r²SCAN with HSE06 band edges gives NbNi3 on Ge(001) (remark: this method failed its lab check) an n-type barrier height of 0.51 eV and a p-type barrier height of 0.14 eV.
r²SCAN+rVV10 with HSE06 band edges predicts that the cubic MgS(100)/orthorhombic Ca₃GeO(121) interface has a hole barrier from MgS into Ca₃GeO of -3.62 eV and an electron barrier from Ca₃GeO into MgS of -0.40 eV.
r²SCAN+rVV10 with HSE06 band edges gives the cubic AgSbF₆(110)/tetragonal Ga₂AsP(112) [zincblende (110)] interface a hole barrier from AgSbF₆ into Ga₂AsP of -2.46 eV and an electron barrier from Ga₂AsP into AgSbF₆ of -0.88 eV.
HSE06+SOC gives a GaAs₀.₅₆₂₅P₀.₄₃₇₅/In₀.₂₅Ga₀.₇₅P heterostructure grown on GaAs(001) an electron barrier from GaAs₀.₅₆₂₅P₀.₄₃₇₅ into In₀.₂₅Ga₀.₇₅P of 0.002 eV, a hole barrier from GaAs₀.₅₆₂₅P₀.₄₃₇₅ into In₀.₂₅Ga₀.₇₅P of 0.245 eV, a calculated band gap of GaAs₀.₅₆₂₅P₀.₄₃₇₅ of 1.672 eV and a calculated band gap of In₀.₂₅Ga₀.₇₅P of 1.919 eV.
r²SCAN+rVV10 with HSE06 band edges predicts that a cubic Au(110)/rhombohedral KErS₂(101̄4) stack (remark: this method failed a lab check: a barrier's change between two metals on one substrate; 4f levels left out) has an n-type barrier height of 1.11 eV and a p-type barrier height of 2.09 eV.
r²SCAN+rVV10 predicts that a TaN(101̄0) (P6̄m2)/cubic Dy₂O₃(110) junction has a minimum distance across the interface d_min of 1.86 Å and an interface dipole potential step ΔV of 2.88 eV.
DFT (r2SCAN) gives HfSiO₄ with a Ta₃W overlayer (remark: a learned potential made the glass; this method failed a lab check: effective work function on HfO₂) an effective workfunction Φ_eff of 4.196 eV.
r²SCAN+rVV10 gives a cubic La₂Hf₂O₇(110)/cubic Mo(110) junction (remark: an idealized interface; this method failed its lab check) a relaxed-ion interfacial 1/C of 1.0 m²/F and an additional equivalent oxide thickness (EOT) including ionic relaxation of 0.3 Å.
r²SCAN with HSE06 band edges gives Al₂O₃ with a crystalline Mo₃Hf overlayer (remark: a learned potential made the glass; doubtful) a p-type barrier height of 4.166 eV.
r²SCAN+rVV10 with HSE06 band edges gives a Mg(0001) contact to single-layer HfSe₂ (remark: this method failed a lab check: a barrier's change between two contacts, against spectra) an n-type barrier height of 0.20 eV and a p-type barrier height of 0.936 eV.
r²SCAN+rVV10 predicts that Cd(0001) on a TiO₂(001) (anatase structure) substrate (remark: this method failed a lab check: a work of adhesion's change between two substrates) has an ideal work of separation of 0.60 J/m2, a work of adhesion (capped at twice the metal surface energy) of 0.60 J/m2 and an equilibrium contact angle of 72 deg.
r²SCAN+rVV10 with HSE06 band edges predicts that an orthorhombic PtSi(100)/monoclinic Nb₂O₅(100) stack (remark: this method failed a lab check: a barrier's change between two metals on one substrate) has an n-type barrier height of 0.22 eV and a p-type barrier height of 3.88 eV.
r²SCAN+rVV10 predicts that an orthorhombic AlInN₂(010) [wurtzite (10-10)]/cubic BN(100) junction has an ideal work of separation of 2.50 J/m2, a minimum distance across the interface d_min of 1.47 Å and an interface dipole potential step ΔV of -1.42 eV.
a dielectric-dependent hybrid+SOC gives a KNbO₃/KTa₀.₇₅Nb₀.₂₅O₃ heterostructure grown on K₀.₅Ag₀.₅NbO₃(001) (remark: this method failed a lab check: barrier for electrons) an electron barrier from KNbO₃ into KTa₀.₇₅Nb₀.₂₅O₃ of 0.408 eV.
r²SCAN+rVV10 gives Ir(111) on a BeO(101̄0) (wurtzite type) substrate an interlayer distance at the interface of 2.43 Å.
r²SCAN+rVV10 gives a cubic HfIr₃(100)/tetragonal BaTe₃(001) junction a minimum distance across the interface d_min of 2.59 Å and an interface dipole potential step ΔV of 0.08 eV.